Mg3YScCo2 (C2/m) by HSEsol+SOC (remark: doubtful: it includes the strain energy of another functional's geometry) -> energy of mixing from Mg3Y2Co2 and Mg3Sc2Co2 in the Cmmm structure 14.23 meV/atom